Simulation summary

| Formula | Case | Functional | Remark | Axial hyperfine parameter b of ⁹¹Zr (defined by A∥ = a + 2b) [MHz] |
|---|---|---|---|---|
| baddeleyite (zirconia) | nitrogen substituting for oxygen neighboring carbon substituting for oxygen, charge 0, spin 1/2, on the O site with 4 Zr at a mean 2.21 Å and the O site with 3 Zr at a mean 2.09 Å, about C1 symmetry, nucleus: Zr with 5 O at 2.05 to 2.20 Å, 1 N at 2.11 Å and 1 C at 2.17 Å, 2.11 Å from the atom with the most spin | HSE06 | this charge is never the stable one; the isotropic part lacks core polarization | 0.72 |